{"compound": "Ba2PtAu", "space_group": "Amm2", "system": "on the lattice of Ca2PtAu", "method": "PBEsol", "lowest ω_opt(Γ) (< 0 if imaginary) [1/cm]": 58.26}
{"compound": "Au4SiP", "space_group": "R-3m, rhombohedral", "method": "optB88-vdW", "atomic volume [Å3/atom]": 18.9}
{"compound": "ScTiB4", "space_group": "P6/mmm", "method": "RPA@r2SCAN", "ΔEf [eV/atom]": -0.96}
{"compound": "Ti6SnTe2", "space_group": "P-62m, hexagonal", "method": "PET-OMat-S (machine-learned potential)", "remark": "without LO-TO splitting", "highest Γ-point phonon frequency [1/cm]": 303}